Computed values

Task: estimate the r2SCAN ΔSCF on r2SCAN+rVV10 geometries result for a surface Al atom (bonded to 3 O, and to C of the adsorbate; 0.5 Å above the adsorbate-free surface's top heavy atom) beside reacted ZnEt2 (split into C2H5Zn (on O) and C2H5 (on Al)) on bare α-Al2O3(0001) (coverage 0.73 per nm²) (remark: its lab check passed, but had no case like this; other products may be lower).
Answer: binding energy offset of the aluminum 2p3/2 photoemission peak from the substrate's own peak -1.43 eV, ΔBE_initial(Al 2p3/2) vs. substrate peak -1.64 eV and screening component of the substrate-referenced aluminum 2p3/2 binding-energy shift 0.21 eV

Q: What does transition-state theory on rev-vdW-DF2//r2SCAN+rVV10 give for the reaction [C6H18NSi2]* + Ru(EtCp)2 → EtCp* + [C6H18NSi2]Ru(EtCp)* (Ru(EtCp)2 = bis(ethylcyclopentadienyl)ruthenium) at a full inhibitor layer of hexamethyldisilazane (bound by SiMe3(NHSiMe3) → Si2C6H18N* + ½ H2; 1.7 per nm²), less one molecule per cell, on clean TiN(100) surface (in-plane cell area 1.78 nm², pressure of the gas 10 Pa) (remark: not checked against measurements; from a constrained structure, not a true saddle; its electronic state is in doubt; with estimated vibrations)?
A: The log10 of the rate constant from the adsorbed state in s⁻¹ at 250 °C is -18.8.